1. tetragonal ILaO4P2 (No. 123): MACE-MPA-0 (machine-learned potential) lowest zone-center optical phonon frequency (negative if imaginary) -472.2 cm^-1
2. trigonal As3Ga2In4N3 (No. 156): PET-OMAD-S (machine-learned potential) lowest zone-center optical phonon frequency (negative if imaginary) 23.50 cm^-1
3. tetragonal HfNi3Zn4 (No. 139): MACE-MPA-0 (machine-learned potential) lowest zone-center optical phonon frequency (negative if imaginary) -28.78 cm^-1
4. tetragonal Nb3W2 (No. 139): DFT (PBEsol) lowest zone-center optical phonon frequency (negative if imaginary) 86.73 cm^-1
5. SrCaI4 (P2/m), +2% biaxial strain in the (100) plane, other dimensions held: rVV10 lowest zone-center optical phonon frequency (negative if imaginary) 35.27 cm^-1
6. rhombohedral Cl3Si (No. 148), at 4 GPa: PET-OMAD-S+D3(BJ) (machine-learned potential) lowest zone-center optical phonon frequency (negative if imaginary) 59.82 cm^-1
7. monoclinic GeS2 (No. 14): r2SCAN+D3(BJ) lowest zone-center optical phonon frequency (negative if imaginary) 63.20 cm^-1
8. Cu2Al3 (P-3m1), +3.6% shear strain between [11-20] and [0001]: hybrid DFT (HSE06) lowest zone-center optical phonon frequency (negative if imaginary) 121.7 cm^-1
9. cubic AlLu (No. 221), +1.6% uniaxial strain along [001]: DFT (PBEsol) lowest zone-center optical phonon frequency (negative if imaginary) 241.6 cm^-1
10. PbTe (P63/mmc), +1.2% biaxial strain in the (11-20) plane: MACE-MPA-0 (machine-learned potential) lowest zone-center optical phonon frequency (negative if imaginary) -28.68 cm^-1
11. monoclinic At6F3LaSc2 (No. 8): PET-MAD-S 1.6+D3(BJ) (machine-learned potential) lowest zone-center optical phonon frequency (negative if imaginary) 46.00 cm^-1
12. monoclinic CuInSe2 (No. 6), at 0.5 GPa: rVV10 lowest zone-center optical phonon frequency (negative if imaginary) 18.12 cm^-1
13. orthorhombic CaFH3K2 (No. 71), +1% biaxial strain in the (001) plane, other dimensions held: PBEsol+D4 lowest zone-center optical phonon frequency (negative if imaginary) 66.83 cm^-1
14. tetragonal Be4CsP3 (No. 123), +2% uniaxial strain along [100], other dimensions held: DFT (r2SCAN) lowest zone-center optical phonon frequency (negative if imaginary) 69.65 cm^-1
15. trigonal Mo2Nb4Ti3 (No. 164): DFT (r2SCAN) lowest zone-center optical phonon frequency (negative if imaginary) 70.83 cm^-1
16. rock-salt CTa (No. 225), +1.5% uniaxial strain along [111]: hybrid DFT (HSE06) lowest zone-center optical phonon frequency (negative if imaginary) 553.5 cm^-1
17. orthorhombic Ag3PS4 (No. 31), +1% biaxial strain in the (100) plane, other dimensions held: DFT (r2SCAN) lowest zone-center optical phonon frequency (negative if imaginary) 25.47 cm^-1, average electronic part of the relative permittivity 6.352, long-wavelength index of refraction (isotropic average) 2.520
18. In4Se3S (R3m): HSE06+D3(BJ) lowest zone-center optical phonon frequency (negative if imaginary) 22.92 cm^-1
19. GaAl3BP5 (R3m): DFT (r2SCAN) lowest zone-center optical phonon frequency (negative if imaginary) 70.65 cm^-1
20. ZrAgSn (P63mc): MACE-MPA-0 (machine-learned potential) lowest zone-center optical phonon frequency (negative if imaginary) 80.11 cm^-1
21. cubic AsBa2LaO6 (No. 225): DFT (PBEsol) (remark: doubtful: two programs disagree under PBEsol) lowest zone-center optical phonon frequency (negative if imaginary) 36.66 cm^-1, lattice thermal conductivity at 300 K, averaged over x, y and z 3.356 W m-1 K-1, lattice thermal conductivity (κxx + κyy + κzz)/3 at 300 K with one isotope per element 3.361 W m-1 K-1
22. tetragonal AlPd2Pt (No. 123): SG4 lowest zone-center optical phonon frequency (negative if imaginary) 107.5 cm^-1
23. LaHfCu2 (P4/mmm): hybrid DFT (HSE06) lowest zone-center optical phonon frequency (negative if imaginary) 63.13 cm^-1
24. rhombohedral IrKS2 (No. 160): DFT (r2SCAN) lowest zone-center optical phonon frequency (negative if imaginary) 106.8 cm^-1, average electronic part of the relative permittivity 7.738, long-wavelength index of refraction (isotropic average) 2.782